{"formula": "Rh(CH2CHCH2)(CO)2 adsorbed on Al/Rh-terminated RhAl(110) precovered with 7.9 H per nm²", "case": "1.01 nm² cell", "xc": "rev-vdW-DF2", "d_min(Rh–Al), adsorbate Rh to surface Al [angstrom]": 2.46, "nearest-neighbour distance from adsorbate Rh to surface Rh [angstrom]": 2.81, "d_min(C–Rh), adsorbate C to surface Rh [angstrom]": 1.99, "length of the longest Rh-C bond within the adsorbed species [angstrom]": 2.20, "intramolecular C–C bond length of the adsorbed species [angstrom]": 1.41, "r(C–O) within the adsorbate [angstrom]": 1.18}